At the GGA-PBE level, the (11-20) InAlCO surface in P3m1 (film 8.5 angstroms in thickness) (remark: doubtful: it includes the strain energy of another functional's geometry) shows a surface energy of 1.06 J/m².
At the GGA-PBE level, the (010) BaAg2SnSe4 surface in I222 (film 3.9 angstroms in thickness) shows a surface energy of 0.17 J/m².
At the RPBE level, the (110) surface of beta1-NiZn in P4/mmm (9.4 Å film) (remark: doubtful: it includes the strain energy of another functional's geometry) shows a surface energy of 1.29 J/m².
According to MACE-MPA-0 (machine-learned potential), the (11-20) wurtzite AlSb surface in P6_3mc (film 6.5 angstroms in thickness) has a surface energy of 0.43 J/m².
According to PET-OMat-S (machine-learned potential), the (100) CoZrP2 surface in P4/nmm (film 7.2 angstroms in thickness) has a surface energy of 1.58 J/m².
According to RPBE+D3, the (001) surface of rock-salt MgS in Fm-3m (5.2 Å film) has a surface energy of 0.61 J/m².
At the GGA-PBE level, the (010) surface of TaNbP2 in Imm2 (5.0 Å film) shows a surface energy of 2.71 J/m².
According to GGA-PBEsol, the (010) surface of VMoGe4 in P21/m (6.9 Å film) (remark: doubtful: it includes the strain energy of another functional's geometry) has a surface energy of 1.90 J/m².
According to r²SCAN, the (001) Cu surface in Fm-3m (film 7.3 angstroms in thickness) has a surface energy of 1.71 J/m². In the lab, Cu (Fm-3m) shows a mean surface energy of 1.72 J/m² (polycrystal).
At the LDA level, the (100) surface of Hf4CN in Cmmm (7.6 Å film) shows a surface energy of 2.88 J/m².
According to BLYP, the (0001) β-Sn3N4 surface in P6_3/m (film 6.9 angstroms in thickness) (remark: doubtful: it includes the strain energy of another functional's geometry) has a surface energy of 1.35 J/m².
At the GGA-PBE level, the (100) surface of Cu2TlTe2 in I4/mmm (5.9 Å film) (remark: doubtful: it includes the strain energy of another functional's geometry) shows a surface energy of 0.23 J/m².